Calculated properties

At the DFT-LDA level, Rh2IrSb (space group I4/mmm) shows a lowest q = 0 optical phonon frequency ν_opt (minus sign if imaginary) of 113.2 cm-1.

According to DFT (PBEsol), Pb7STe6 (space group R-3m) has a lowest q = 0 optical phonon frequency ν_opt (minus sign if imaginary) of 23.17 cm-1.

At the DFT (r2SCAN) level, V3SnN (space group Pm-3m) shows a lowest q = 0 optical phonon frequency ν_opt (minus sign if imaginary) of 171.3 cm-1.

At the WC level, Ag2Al (space group Cmmm) shows a lowest q = 0 optical phonon frequency ν_opt (minus sign if imaginary) of 72.76 cm-1.